Simulation summary

When MgLa<sub>2</sub>Y [C2/m] is calculated with GGA-PBEsol (remark: doubtful: it relaxed to a cell whose proportions differ from the given one's by over 8%), the average volume per atom is 30.8 Å^3/atom. When Zr<sub>2</sub>Ag<sub>2</sub>Si<sub>3</sub>Ge [P-4m2] is calculated with GGA-PBEsol, the average volume per atom is 16.8 Å^3/atom. We ran r²SCAN on La<sub>2</sub>SnO<sub>5</sub> [Pbam] and found that its average volume per atom is 13.6 Å^3/atom. When Cd<sub>2</sub>Sn<sub>2</sub>PSb<sub>3</sub> [C2] is calculated with r²SCAN, the average volume per atom is 32.4 Å^3/atom. When V<sub>4</sub>AuAlC<sub>2</sub> [P-6m2] is calculated with PET-MAD-S 1.6 (machine-learned potential), the average volume per atom is 12.1 Å^3/atom. We ran r²SCAN on Cs<sub>2</sub>TcBr<sub>6</sub> [Fm-3m] and found that its average volume per atom is 34.2 Å^3/atom. We ran EAM (force field) on Co<sub>4</sub>FePtNi<sub>12</sub> [P-1] and found that its average volume per atom is 11.1 Å^3/atom. We ran r²SCAN on Ru<sub>6</sub>Pt [R-3m] and found that its average volume per atom is 13.8 Å^3/atom.